Within r2SCAN, IrNaO8S2 (space group C2/m, No. 12) is found to have an Ir 5d orbital occupancy per atom of 7.1, an Ir 5d-band center vs. VBM (occupied states) of -2.15 eV, a S 3p orbital occupancy per atom of 1.2, a S 3p-band center vs. VBM (occupied states) of -8.12 eV, an O 2p orbital occupancy per atom of 4.9 and an O 2p-band center vs. VBM (occupied states) of -4.99 eV.
CrCs2F6K (space group Fm-3m, No. 225) was studied in r²SCAN+U, where its Cs 5p orbital occupancy per atom equals 5.9, its Cs 5p-band center vs. VBM (occupied states) equals -6.61 eV, its K 3p orbital occupancy per atom equals 6.0, its K 3p-band center vs. VBM (occupied states) equals -11.64 eV, its Cr 3d orbital occupancy per atom equals 3.9 and its Cr 3d-band center vs. VBM (occupied states) equals -1.90 eV.
Within r2SCAN, Ni3Rb2Se4 (space group Fddd, No. 70) is found to have a Rb 4p orbital occupancy per atom of 6.0, a Rb 4p-band center vs. VBM (occupied states) of -11.82 eV, a Ni 3d orbital occupancy per atom of 8.8, a Ni 3d-band center vs. VBM (occupied states) of -1.50 eV, a Se 4p orbital occupancy per atom of 4.7 and a Se 4p-band center vs. VBM (occupied states) of -3.52 eV.
Within r2SCAN, Fe5Zn2B2 (space group Cmce) is found to have a Fe 3d orbital occupancy per atom of 6.8, a barycentre of the filled part of the Fe 3d band referenced to the Fermi energy of -2.79 eV, a Zn 3d orbital occupancy per atom of 10, a barycentre of the filled part of the Zn 3d band referenced to the Fermi energy of -7.48 eV, a B 2p orbital occupancy per atom of 2.8 and a barycentre of the filled part of the B 2p band referenced to the Fermi energy of -5.18 eV.
Within r²SCAN+rVV10, C4H6O2N2 (space group Pc, No. 7) is found to have a N 2p orbital occupancy per atom of 3.7 and a N 2p-band center vs. VBM (occupied states) of -3.73 eV.
Within r2SCAN, CrGa3Rh4 (space group R-3m, No. 166) is found to have a Ga 4p orbital occupancy per atom of 2.1 and a barycentre of the filled part of the Ga 4p band referenced to the Fermi energy of -4.38 eV.
Within r²SCAN+rVV10, As3PTe4Y8 (space group R-3m, No. 166) is found to have an Y 4d orbital occupancy per atom of 2.1, an As 4s orbital occupancy per atom of 1.5, a barycentre of the filled part of the As 4s band referenced to the Fermi energy of -11.41 eV, an As 4p orbital occupancy per atom of 3.9, a barycentre of the filled part of the As 4p band referenced to the Fermi energy of -3.31 eV and a P 3p orbital occupancy per atom of 4.0.
Within r2SCAN, LaPtSi2 (space group Cmcm, No. 63) is found to have a La 5d orbital occupancy per atom of 2.3, a barycentre of the filled part of the La 5d band referenced to the Fermi energy of -2.73 eV, a La 4f orbital occupancy per atom of 0.2, a barycentre of the filled part of the La 4f band referenced to the Fermi energy of -1.96 eV, a Pt 5d orbital occupancy per atom of 8.9 and a barycentre of the filled part of the Pt 5d band referenced to the Fermi energy of -4.50 eV.